Simulation summary

| Formula | Theory | Remark | Log10 of the desorption rate constant in s⁻¹ (200 °C) | Log10 of the desorption rate constant in s⁻¹ (300 °C) | Log10 of the desorption rate constant in s⁻¹ (400 °C) |
|---|---|---|---|---|---|
| CH3NCH2/Mo(111) | detailed balance with unit sticking on rev-vdW-DF2 | this method missed its lab check on binding energies | -6.8 | -2.6 | 0.3 |